Calculated properties

compound; space group; case; method; remark; result
WPd6Zn; P4/mmm; neutral Pd vacancy (VPd) (next to 8 Pd, 2 W and 2 Zn), 32-atom simulation cell; r²SCAN; -; near-Fermi-level density of states (DOS, window half-width ≈ 0.4 eV) 0.459 states/eV per atom
strontium molybdate (SrMoO4); P2_1/c; (001) surface plane, d_slab = 10.5 Å; PBEsol; doubtful: the cell isn't fully relaxed; CBM depth below vacuum 3.35 eV
WMnRu2; Fm-3m; Hf substituting for W, 1 in 8; PET-OMat-S (machine-learned potential); -; substitution energy E_sub -1.42 eV
FeCo5(10-10); P-3m1; d_slab = 10.2 Å; r²SCAN; doubtful: it includes the strain energy of another functional's geometry; surface energy γ 3.06 J m⁻²